Simulation summary

Pd2AlSi2 [P-3m1, trigonal], on the lattice of Co2AlSi2
functional: GGA-PBE
density of states within about 0.2 eV of the Fermi energy: 0.243 states/eV per atom

titanium nitride [P-6m2, hexagonal]
functional: GGA-PBEsol
E − E_rocksalt: 352.9 meV per atom

Ag2Ni3Sn2 [Cm, monoclinic]
functional: MACE-MPA-0 (machine-learned potential)
remark: without LO-TO splitting
highest Γ-point phonon frequency: 215 cm-1

Sc2In2Al3N7 [R3m], -3% biaxial strain in the (0001) plane, other dimensions held
functional: CHGNet 0.3.0 (machine-learned potential)
strain-induced change in total energy: 28.15 meV per atom
mean biaxial stress (tension positive): -15.42 GPa

ZrTiCN [P4/mmm, tetragonal]
functional: MACE-MPA-0 (machine-learned potential)
frequency of the lowest Γ-point optical mode (negative values denote imaginary frequencies): 185.3 cm-1

germanium nitride [I-43d, cubic]
functional: GGA-PBE
conduction-band effective mass: 0.22 m_0

BaCdOS [R3m, rhombohedral]
functional: revTPSS
calculated band gap: 1.69 eV

HgZnSeTe [R3m, rhombohedral], -2% biaxial strain in the (10-10) plane
functional: GGA-PBEsol
frequency of the lowest Γ-point optical mode (negative values denote imaginary frequencies): 19.77 cm-1